Simulation summary

At the r2SCAN level, Fe₂Rh₃Pt₂ (C2/m, monoclinic) (on the lattice of Ir2Rh3Pt2) shows a magnetic moment per atom of 1.33 Bohr magnetons per atom. At the PET-OMAD-S (machine-learned potential) level, ZrVPd₂Si₄ (Pmmm, orthorhombic) shows a K_0 of 161 GPa. At the r2SCAN level, CaW₂O₆ (P3̄1m, trigonal) shows a mean atomic volume of 13.0 Å3/atom. According to PET-OMat-S (machine-learned potential), RbIBr2 (R-3m) (remark: without LO-TO splitting) has a top zone-centre optical mode of 154 cm^-1. According to HSE06, Mg3Pb3Se5Te (P3m1) has a heat of formation of -0.84 eV per atom. At the PBEsol level, Na₂ScSbSe₄ (P2/m, monoclinic) shows an average distance from the Se site to its 6 nearest neighbors of 2.890 Å. At the PET-MAD-S 1.6 (machine-learned potential) level, La₂GaAl₂Sn (Ama2, orthorhombic) shows a heat of formation of -0.71 eV per atom. At the PET-MAD-S 1.6 (machine-learned potential) level, Ta₂NbS₄ (Pm, monoclinic) shows a heat of formation of -1.25 eV per atom. According to HSE12, Pd₂PtZn₂O₈ (C2/m, monoclinic) has a lowest photon energy hν with α ≥ 10 μm⁻¹ of 3.354 eV, a R at 589 nm of 20.70 %, a refractive index at a wavelength of 589 nm of 2.669, an extinction coefficient κ (λ = 589 nm) of 0.000, a refractive index at a wavelength of 193 nm of 2.504 and an extinction coefficient κ (λ = 193 nm) of 1.752. According to rMS-RPBEl, FeCo7 (Fm-3m) has an electronic DOS in a window of about ±0.2 eV centered on the Fermi energy of 0.567 states/eV per atom, a spin polarisation near the Fermi level of -56.98 % and a largest local magnetic moment (spin contribution) of 2.784 μB. At the LAK level, WMo₂VO₈ (P2/m, monoclinic) (remark: doubtful: it includes the strain energy of another functional's geometry) shows a heat of formation of -2.22 eV per atom. At the SevenNet-l3i5 (machine-learned potential) level, scheelite LuNbO4 (I41/a) shows a mean atomic volume of 12.2 Å3/atom.